Calculated properties

| Formula | Symmetry | Theory | Result |
|---|---|---|---|
| Sc16Ge11Se | P-4, No. 81 | DFT-r2SCAN | mass per unit volume 4.73 g/cm³; E_compound − E_competing phases 29 meV/atom; energy of cohesion 4.89 eV atom⁻¹; density of states at the Fermi level 0.63 per eV per atom |
| Cs2Cu3Au3S4 | P-1, No. 2 | r2SCAN+rVV10 | mass per unit volume 6.04 g/cm³; E_compound − E_competing phases 23 meV/atom; energy of cohesion 3.70 eV atom⁻¹ |
| PdPt2Ag12Au21 | P-1, No. 2 | DFT-r2SCAN | mass per unit volume 15.91 g/cm³; E_compound − E_competing phases 7 meV/atom; energy of cohesion 3.45 eV atom⁻¹; density of states at the Fermi level 0.26 per eV per atom |
| MnAl2B | Cmcm, No. 63 | DFT-r2SCAN | mass per unit volume 4.23 g/cm³; E_compound − E_competing phases 46 meV/atom; energy of cohesion 4.35 eV atom⁻¹; density of states at the Fermi level 0.30 per eV per atom |
| K6YZr4Se10 | R3m | r2SCAN+rVV10 | mass per unit volume 4.28 g/cm³; E_compound − E_competing phases 70 meV/atom; energy of cohesion 4.47 eV atom⁻¹; density of states at the Fermi level 0.48 per eV per atom |
| rocksaline MgWN2 | - | r2SCAN+rVV10 | mass per unit volume 10.19 g/cm³; E_compound − E_competing phases -225 meV/atom; energy of cohesion 6.09 eV atom⁻¹ |
| Hg2Cd9 | P-6m2 | r2SCAN+rVV10 | mass per unit volume 9.70 g/cm³; E_compound − E_competing phases 18 meV/atom; energy of cohesion 1.21 eV atom⁻¹; density of states at the Fermi level 0.24 per eV per atom |
| NbTc2Si | P42/n, No. 86 | DFT-PBEsol | mass per unit volume 8.96 g/cm³; E_compound − E_competing phases 152 meV/atom; density of states at the Fermi level 0.77 per eV per atom |
| Ti3AgAu2Al3 | Cmcm, No. 63 | DFT-r2SCAN | mass per unit volume 7.88 g/cm³; energy of cohesion 4.06 eV atom⁻¹; density of states at the Fermi level 0.659 per eV per atom |
| Na2Hf6Ga3N4 | P3m1, No. 156 | r2SCAN+rVV10 | mass per unit volume 9.56 g/cm³; E_compound − E_competing phases 127 meV/atom; energy of cohesion 5.85 eV atom⁻¹; density of states at the Fermi level 0.42 per eV per atom |
| GeSb(PO4)3 | R-3, No. 148 | DFT-r2SCAN | mass per unit volume 3.78 g/cm³; E_compound − E_competing phases -3 meV/atom; energy of cohesion 5.07 eV atom⁻¹ |
| La2FeIr2 | Cmce, No. 64 | DFT-r2SCAN | mass per unit volume 10.96 g/cm³; energy of cohesion 5.96 eV atom⁻¹; density of states at the Fermi level 0.685 per eV per atom |